First-principles data

At the SevenNet-0 (machine-learned potential) level, cubic Ba2BiSbO6 (under uniaxial strain of +2% in the [111] direction) shows an elastic strain energy of 2.334 meV per atom and a uniaxial tensile stress (negative in compression) of 2.272 GPa.

At the PBE level, trigonal InGaAl2N4 (P3m1, #156) (under uniaxial strain of +2% in the [0001] direction) (remark: doubtful) shows a low-frequency dielectric constant of 10.9.

At the PET-OMAD-S+D3(BJ) (machine-learned potential) level, InGaSb2 (P3m1) shows a B0 of 49 GPa.

At the PBE level, Na2NiTiO4 (P2/m) (+1.5% biaxial strain in the (100) plane, other dimensions held) (remark: doubtful) shows a mh* (harmonic average over directions) of 1.340 m_0.

At the r2SCAN level, NbH (I4/mmm) (remark: doubtful) shows a lowest zone-center optical phonon frequency (negative if imaginary) of -249.6 cm^-1.

According to SevenNet-l3i5+D3(BJ) (machine-learned potential), GeSi2O6 (C2) has an E_form of -2.42 eV atom⁻¹.

According to PET-OMat-S (machine-learned potential), Mn3Fe3Cd2 (P-6m2) has a B0 of 71 GPa.

At the PBE level, hexagonal Ti2Al3C4 (P6_3/mmc, #194) (constrained to the Zr2Al3C4 lattice) shows a calculated band gap Eg of 0.00 eV.

At the PBEsol level, orthorhombic ordered Sn0.5Ge0.5O2 (Cmmm, #65) (under uniaxial strain of +3% in the [100] direction) shows a calculated smallest valence-to-conduction band gap at the same k-point of 0.745 eV.

According to MACE-MPA-0 (machine-learned potential), cubic Ni4TiSiO8 (F-43m, #216) has a Voigt–Reuss–Hill shear modulus of 75.28 GPa, a Hill Young's modulus EH of 197.3 GPa, an elastic stiffness c11 of 280.5 GPa, an elastic stiffness c12 of 120.5 GPa, an elastic stiffness c44 of 72.30 GPa and a Poisson's ratio νH in the Hill approximation of 0.311.

According to MACE-MPA-0 (machine-learned potential), rhombohedral In2GaAlS6 (R3, #146) has a B0 of 71 GPa.

According to PET-OMat-S (machine-learned potential), AgCuNiAl (F-43m) has a lowest zone-center optical phonon frequency (negative if imaginary) of 141.1 cm^-1.

At the WC level, a free-standing 2D crystal of CdSeMoO6 (in-plane εxx = εyy = -1.5%) shows a valence band maximum below the vacuum level of 8.29 eV.

At the B3LYP level, rhombohedral PbZnSSe (R3m, #160) (constrained to the PbSnSSe lattice) shows a calculated smallest valence-to-conduction band gap at the same k-point of 1.546 eV.

According to PET-OMat-S (machine-learned potential), orthorhombic ZrGeH3 (Cmcm, #63) has a lowest zone-center optical phonon frequency (negative if imaginary) of -193.7 cm^-1.

According to RPBE, MnP-type chromium(III) phosphide (-1.5% (100) biaxial strain) has an electronic DOS in a window of about ±0.2 eV centered on the Fermi energy of 0.852 states/eV per atom, an elastic strain energy of 6.053 meV per atom and an average in-plane normal stress (+ tensile, − compressive) of -5.419 GPa.